Simulation summary

Crystal  System  Functional  Remark  Distance from Mo to its nearest atom [Å]
Mo atom dissolved interstitially in amorphous ZrO2  charge state +3, averaged over the lowest-energy site in each cell  DFT (r2SCAN)  this method missed its lab check; a learned potential made the glass  2.01